Crystal  Space group  Functional  Result
Sr2La4Cu4O13  Cmmm  r2SCAN  maximum local magnetic moment 0.65 μB; μ0M 0.00 T; spin polarization ratio at the Fermi energy (absolute value) 0.00 %; energetic preference for ferromagnetism over the lowest-lying alternative ordering -68.2 meV per magnetic atom
LiIn2GaAs2Te2  P-4m2, No. 115  r²SCAN+rVV10  net magnetic moment μ 0.00 μ_B/atom